Simulation summary

According to r²SCAN+U, Ac2CuRuO6 [I4/m] has a mean Cu Bader volume of 8.6 Å^3, a mean Ac Bader volume of 20.2 Å^3, a mean Ru Bader volume of 10.2 Å^3 and a mean O Bader volume of 11.7 Å^3.